DFT results

DFT (r2SCAN) run on YAG (Y3Al5O12) (Ia-3d), Cd on Y's site (remark: this charge state isn't settled) finished: distance from the Cd atom to its nearest neighbour, O (charge +2) = 2.25 Å, displacement of the Cd atom from the lattice site (charge +2) = 0.31 Å
DD-RSH-CAM run on ceria (CeO2) (Fm-3m), Cd on Ce's site (remark: this charge state isn't settled) finished: distance from the Cd atom to its nearest neighbour, O (charge +4) = 2.21 Å, displacement of the Cd atom from the lattice site (charge +4) = 0.53 Å, distance from the Cd atom to its nearest neighbour, O (charge +1) = 2.20 Å, displacement of the Cd atom from the lattice site (charge +1) = 0.47 Å, distance from the Cd atom to its nearest neighbour, O (charge 0) = 2.16 Å, displacement of the Cd atom from the lattice site (charge 0) = 0.35 Å